Simulation summary

* Gd2Rh3Al (R-3m): PBEsol D$_{calc}$ 10.29 g/cc, mean nearest-neighbor separation 2.640 angstrom, a 5.582 angstrom, length of lattice vector c 11.67 angstrom, mean Gd-site bond distance (CN = 16) 3.153 angstrom